Calculated properties

| Formula | System | Theory | Remark | ¹⁷O quadrupolar coupling constant C_Q [MHz] |
|---|---|---|---|---|
| a-In–Ga–Zn–O with cation ratio In:Ga:Zn = 10:1:1 | O atom (bonded to 2 In and 1 Ga; 3.18 Å from the defect) at an O vacancy (charge 0; the missing O was bonded to 2 In, 1 Ga and 1 Zn; nearest metals In at 1.4 Å, Ga at 1.7 Å, In at 2.5 Å, Zn at 2.6 Å and In at 3.5 Å) | HSE06 on r²SCAN geometries | such values missed their lab check; a learned potential made the glass | 5.38 |